compound, space group, case, method, work function [eV]
ScMn4Al8, I4/mmm, "(101) surface, ending in half a plane of Al over ScMn2Al2", r2SCAN, 4.11
Nd10Au3As8O10(213), I4/m, terminated by As over Au, r2SCAN, 3.85
ScTi3N4, Cmmm, "(110) surface, ending in half a plane of ScTi over 2 N", r2SCAN, 3.63
Y2NS, R-3m, "(10-11) surface, ending in Y over N", r2SCAN, 3.21
Sr2PrCu2GaO7, Ima2, "(310) surface, ending in Ga over O", r2SCAN, 3.88
Li2Sr3, P42/mnm, "(101) surface, ending in Sr over Li", r2SCAN, 2.59
MAX-phase Ta2GaC(0001), -, terminated by Ta over C, r2SCAN, 4.98
FeCo3Ga4(001), P4/mmm, terminated by half a plane of Ga over Fe, r2SCAN, 4.34
tau-MnAl(001), -, terminated by Mn over Al, r2SCAN, 3.74
MoMn2P12(10-1), C2/c, terminated by P over 3 P, r2SCAN, 5.29
Co2TaGa(111), Fm-3m, terminated by Ga over Co, r2SCAN, 4.64
Sr2YRh4Sn3(101), P-4m2, terminated by half a plane of Sr over YRh, r2SCAN, 2.81
GdGa(001), Cmcm, terminated by GdGa over GdGa, r2SCAN, 3.36
Ba4SrGa5Sn, P-6m2, "(0001) surface, ending in half a plane of Ba over BaGa", r2SCAN, 2.30
Ag2Zn, I4/mmm, "(001) surface, ending in Ag over Zn", r2SCAN, 4.22
Fe3Co(100), P4/mmm, terminated by 2 Fe over FeCo, r2SCAN, 4.87
Y2Mg17(01-12), R-3m, terminated by 3 Mg over 3 Mg and Y, r2SCAN, 3.67
SrCu2Ga5(100), Immm, terminated by SrCu2Ga5 over SrCu2Ga5, r2SCAN, 3.99
SrGaAl(0001), P-6m2, terminated by half a plane of Sr over GaAl, r2SCAN, 1.68
Sc2Si9B36C(20-1), Cm, terminated by Si3B3C over Si, r2SCAN, 4.34
Mn2Ga5(310), P4/mbm, terminated by Ga over Mn, r2SCAN, 4.36
Co2FeAl, Fm-3m, "(100) surface, ending in FeAl over 2 Co", r2SCAN, 3.94
MgZr3C2(10-10), P6_3/mmc, "terminated by 0.5 Mg (out of MgZr) over Zr (out of ZrC), C (out of ZrC), Mg0.5Zr (out of MgZr) and ZrC", r2SCAN, 3.28
Ba4InIr3O12, C2/m, "(20-1) surface, ending in In over Ba", r2SCAN, 4.04
L12 HoAl3(110), -, terminated by 2 Al over HoAl, r2SCAN, 4.07
Fe3GaGe2, P6/mmm, "(0001) surface, ending in 2 Ge over Fe3Ga", r2SCAN, 5.03
Sr4Bi3(110), I-43d, terminated by Bi over Sr, r2SCAN+rVV10, 4.15
HfTaFe4(100), F-43m, terminated by Hf over 2 Fe, r2SCAN, 3.36
L21 YPd2In(111), -, terminated by half a plane of In over Pd, r2SCAN, 4.29
CaPtSi3(101), I4mm, terminated by half a plane of Ca over Si, r2SCAN, 3.18
Mn2Fe3Ga3(010), Pmmm, terminated by Fe2Ga2 over Mn2FeGa, r2SCAN, 4.48
LaAgIn5(001), P4/mmm, terminated by half a plane of Ag over 2 In, r2SCAN, 4.00